DFT results

## ZB GaAs, C(As)–V(As) pair, total magnetic moment 0 μB for q = +2 and 1 μB for q = +1
HISS results
remark: one charge is never the lowest (negative U); other motions may carry the capture; such barriers missed their lab check, and real ones can be far lower
nonradiative electron capture barrier in the Marcus approximation, charge state +2 before capture: 0.19 eV